Computed values

Formula  System  Method  Remark  Result
180-degree domain wall lying in (010) in ferroelectric Pca21 Hf0.125Zr0.875O2  tetragonal pattern flipped at the wall, polar layers unshifted, local structure as in the Pbca phase, one random solid-solution snapshot, N = 168 sites  r2SCAN+rVV10  not checked against measurements  DW energy -25 mJ/m²; mean barrier for the wall to move one step, held flat (with oxygen crossing the cation plane) 209 mJ/m²
180° polarization domain wall on (11-20) in wurtzite-structure InN  polarity boundary, armchair orientation  LDA on r2SCAN+rVV10 geometries  not checked against measurements; one structure has almost no gap  DW energy 263.4 mJ/m²; Peierls barrier of the domain wall per unit area 215.5 mJ/m²
180° polarization domain wall on (21-30) in wurtzite-structure ZnO  an IDB* broken by a kink at every 2.5 cells, which steps forward by shifting these kinks along, with both directions across the polar axis strained by +3%  LDA on r2SCAN+rVV10 geometries  not checked against measurements  DW energy 169.2 mJ/m²; Peierls barrier of the domain wall per unit area 59.4 mJ/m²
180-degree domain wall lying in (010) in ferroelectric Pca21 Hf0.5Zr0.5O2  with the tetragonal pattern kept and the polar layers in register, cations ordered in planes that alternate along c  GGA-PBEsol  not checked against measurements  DW energy 351.3 mJ/m²; barrier for the whole domain wall to move one step, with oxygen crossing the cation plane 511.6 mJ/m²; wall polarization change ΔP, with oxygen crossing the cation layer 134.1 μC/cm2
(100)-oriented 180° domain wall in tetragonal BaTiO3  with a and b clamped to SrTiO3  r²SCAN  not checked against measurements  DW energy 24.2 mJ/m²; Peierls barrier of the domain wall per unit area 137.6 mJ/m²; domain-to-domain polarization change, ΔP 99.5 μC/cm2
180° polarization domain wall on (11-20) in wurtzite-structure AgI  armchair inversion domain boundary, -3% biaxial strain perpendicular to the c axis  LDA on r2SCAN+rVV10 geometries  not checked against measurements; the cell's two walls may interact; a lower form on the path isn't counted  DW energy 8.9 mJ/m²; Peierls barrier of the domain wall per unit area 58.9 mJ/m²
180-degree domain wall lying in (010) in ferroelectric Pca21 ZrO2  -1.5% a-axis and 0% b-axis strain transverse to the polar axis, tetragonal pattern maintained, polar layers in registry  GGA-PBEsol  not checked against measurements; the cell's two walls differ  DW energy 301.1 mJ/m²; E_m of the whole wall for one step, with O retained in its cation tetrahedron 35.5 mJ/m²
the 180° domain wall on (31-40) in wurtzite BN  an IDB* with a kink every 3½ cells, whose step moves those kinks, at -2% biaxial strain across the polar axis  HSE06 on r2SCAN+rVV10 geometries  not checked against measurements  DW energy 1000.1 mJ/m²; Peierls barrier of the domain wall per unit area 511.7 mJ/m²
180-degree domain wall lying in (010) in ferroelectric Pca21 HfO2  with the tetragonal pattern reversed and the polar layers shifted by half a cell, strained across the polar axis by 0% along a and +3% along b  r²SCAN  not checked against measurements  DW energy 371.4 mJ/m²; E_m of the whole wall for one step, with O retained in its cation tetrahedron 208.5 mJ/m²; ΔP across the wall (O staying in its cation tetrahedron) 95.7 μC/cm2
the 180° domain wall on (10-10) in wurtzite Zn0.750Be0.250O  the zigzag inversion boundary IDB*, one random arrangement of 216 sites  r2SCAN on r2SCAN+rVV10 geometries  not checked against measurements  DW energy 162 mJ/m²; mean domain-wall motion barrier (rigid planar wall, one step) 270 mJ/m²
the 180° domain wall on (21-30) in wurtzite CdS  an IDB* with a kink every 2½ cells, whose step moves those kinks  r2SCAN+rVV10  not checked against measurements  DW energy 135.4 mJ/m²; Peierls barrier of the domain wall per unit area 62.7 mJ/m²; depinning field for rigid motion of the whole domain wall at 0 K 16 MV/cm; domain-to-domain polarization change, ΔP 105.7 μC/cm2
180-degree domain wall lying in (010) in ferroelectric Pca21 Hf0.625Zr0.375O2  tetragonal pattern uninterrupted at the wall, in-register polar layers, 216-site random-alloy model, one configuration only  r2SCAN on r2SCAN+rVV10 geometries  not checked against measurements  DW energy 354 mJ/m²; mean barrier for the wall to move one step, held flat (with oxygen staying in its cation tetrahedron) 52 mJ/m²
180° polarization domain wall on (10-10) in wurtzite-structure Al0.954B0.046N  zigzag IDB* wall, 1 random configuration, cell size 216 sites  LDA on r2SCAN+rVV10 geometries  not checked against measurements  DW energy 256 mJ/m²; mean domain-wall motion barrier (rigid planar wall, one step) 515 mJ/m²
(11-20)-oriented 180° wall in LiNb0.250Ta0.750O3 (R3c)  the Y wall, one random arrangement of 220 sites  PBEsol on r2SCAN+rVV10 geometries  not checked against measurements  DW energy 86 mJ/m²; mean domain-wall motion barrier (rigid planar wall, one step) 24 mJ/m²
180-degree domain wall lying in (110) in ferroelectric Pca21 Zr0.75Hf0.25O2  with the tetragonal pattern kept and the polar layers in register, cations ordered with one Hf in each 12-atom cell  GGA-PBEsol  not checked against measurements  DW energy 294.3 mJ/m²; E_m of the whole wall for one step, with O retained in its cation tetrahedron 54.3 mJ/m²; ΔP across the wall (O staying in its cation tetrahedron) 108.9 μC/cm2
180° polarization domain wall on (21-30) in wurtzite-structure Al0.917Ga0.083N  IDB* inversion domain boundary, kinks every 2½ unit cells, wall step by motion of these kinks, one realization of random disorder on 216 sites  PBEsol on r2SCAN+rVV10 geometries  not checked against measurements  DW energy 302 mJ/m²